Simulation summary

ordered Ga$_{0.75}$Al$_{0.25}$As (No. 42) / DFT-HSE06 / calculated VBM–CBM gap 1.65 eV; vs lab value: Ga0.75Al0.25As (alloy, F-43m): band gap = 1.81 eV (film, 300 K, direct, reflectivity)
Mg4 Pt2 Y1 (No. 136), (0 0 1) surface, 4.4 Å film / DFT-HSE06 / calculated VBM–CBM gap 0.00 eV